compound  symmetry  system  functional  remark  result
Ir  Fm-3m, no. 225  cobalt as a solute on the (111) face, with respect to substitutional Co on a mid-terrace top-layer Ir site, unreconstructed stepped (332) surface with 12.5 Å wide terraces separated by close-packed, {111}-microfaceted B steps, one Co every 8.1 Å along the step direction  DFT (PBEsol)  not checked against measurements  site energy for substitution of a step-edge Ir atom -0.34 eV; relative energy of the solute on a first-layer Ir lattice site at the base of the step 0.17 eV; site energy of the solute adsorbed at the step, with a bulk reservoir for the extra iridium atom 0.12 eV; energy of the terrace adatom site, with the extra Ir atom at its bulk chemical potential 0.83 eV
Si  Fd-3m, no. 227  interstitial gold at an intrinsic stacking fault on the (111) plane, +1 charge state, referenced to its preferred site in the bulk  r²SCAN (VASP)  not checked against measurements  E_site at d = 11.3 Å from the fault center (next to 10 Si) 0.175 eV